Within GGA-PBEsol, Mg4Au6InHg [No. 10] is found to have an incompressibility of 99 GPa.
Within r²SCAN, the (10-10) facet of TlAlMo2O8 [No. 164] (d_slab = 4.8 Å) is found to have a work function of 4.74 eV.
Within PET-OMat-S (machine-learned potential), the (100) facet of Nb3Ge2 [No. 127] (d_slab = 3.4 Å) is found to have a surface formation energy of 2.15 J/m^2.
La5Ag4Al [No. 123] was studied in DFT-LDA, where its calculated energy gap equals 0.00 eV.
VRu2Zn [No. 123] was studied in PET-MAD-S 1.6 (machine-learned potential), where its incompressibility equals 194 GPa.
Within r²SCAN, Pb substituting for Bi in YbAgBi [P63mc] (1 in 12) (remark: doubtful) is found to have an a of 4.829 Å, a cell length c of 7.731 Å and a mean distance between the dopant and its 10 nearest neighbours of 3.168 Å.
The (010) facet of LuHOSe [No. 11] (d_slab = 5.8 Å) was studied in GGA-PBEsol, where its surface formation energy equals 0.76 J/m^2.
Zr3Sc5Pb8 [No. 8] was studied in HSE, where its electronic density of states near the Fermi level (within about 0.4 eV) equals 0.442 states/eV per atom.